Simulation summary

compound, symmetry, system, method, remark, result
AlCuPd₂, I4/mmm, -, rev-vdW-DF2, doubtful: it includes the strain energy of another functional's geometry, formation enthalpy -0.6 eV per atom
BaIrNiAs2, I-4m2, "(100) surface, 4.0 Å film", r²SCAN, -, surface formation energy 0.8 J/m^2
SnGaTi₄, P-6m2, "(11-20) surface plane, film thickness 4.6 Å", PET-OMAD-S (machine-learned potential), -, surface formation energy 1.6 J/m^2
ThSrBr₆, -, "iodine-on-bromine substitution (IBr) (next to 2 Th) in a sheet, site fraction 1/24", r²SCAN, -, computed widest band gap in the vicinity of the Fermi level 2.685 eV; computed highest occupied to lowest unoccupied eigenvalue gap 2.685 eV
SnMnCs₂Te₄, P-1, "iron-on-manganese substitution (FeMn), site fraction 1/4", HSE, -, computed widest band gap in the vicinity of the Fermi level 1.656 eV; computed highest occupied to lowest unoccupied eigenvalue gap 1.656 eV; net μ_spin per cell 19 μB; maximum local spin moment 4.601 μB
TiVAl2, P4/mmm, "Sc substituting for Ti, 1 in 9", HSE12s, -, DOS near EF (about ±0.4 eV) 0.406 states/eV per atom
Nb₃Ti₂N₅, C2/m, "(001) surface plane, film thickness 19.4 Å", r²SCAN, -, mean nearest-neighbour distance 2.085 angstrom; slab thickness between the outermost nuclei 18.54 angstrom; shortest interatomic contact 1.908 angstrom
CaCs₄F₅, I4/m, "(001) surface plane, film thickness 4.5 Å", HSE, doubtful: it includes the strain energy of another functional's geometry, surface formation energy 0.2 J/m^2
Mo₃NbSe₆Te₂, P3m1, -, HSE03, -, DOS near EF (about ±0.4 eV) 0.227 states/eV per atom
RbAuSe, Cmcm, "Hg substituting for Au, 1 in 8", HSEsol, -, computed widest band gap in the vicinity of the Fermi level 0.871 eV; computed highest occupied to lowest unoccupied eigenvalue gap 0.871 eV; net μ_spin per cell 1 μB; maximum local spin moment 0.206 μB
Pb₁₁SnAg₂Ni₆, Pm, -, r²SCAN, -, density 11.01 g/cm³; mean nearest-neighbour distance 2.735 angstrom; cell parameter a 7.747 angstrom; b-axis length 4.432 angstrom; unit-cell edge length c 13.27 angstrom; angle β between the conventional lattice vectors a and c 101.0 °
TiPdSi, Pnma, "(010) surface, 3.7 Å film", HISS+SOC, -, computed energy gap 0.0 eV
VTa₃N₄, P-6m2, -, SevenNet-0+D3(BJ) (machine-learned potential), -, Hill shear modulus 125.9 GPa; Young's modulus (Voigt–Reuss–Hill average) 334.7 GPa; elastic stiffness constant C11 514.2 GPa; elastic stiffness constant C12 247.5 GPa; elastic stiffness constant C13 177.6 GPa; elastic stiffness constant C33 720.4 GPa
ZnCdMgSe₃, P3m1, "gallium-on-zinc substitution (GaZn) (site 2 of 2), site fraction 1/6", HSE, doubtful, net μ_spin per cell 0.500 μB; maximum local spin moment 0.153 μB
Ga₃InTe₃Se, P3m1, "germanium-on-gallium substitution (GeGa) (site 1 of 3), site fraction 1/12", OFR2, doubtful: it includes the strain energy of another functional's geometry, substitutional energy 1.4 eV
HfSc₂B₆, P6/mmm, "neutral scandium-site vacancy (VSc), supercell of 27 atoms", GGA-PBEsol, -, DOS near EF (about ±0.4 eV) 0.237 states/eV per atom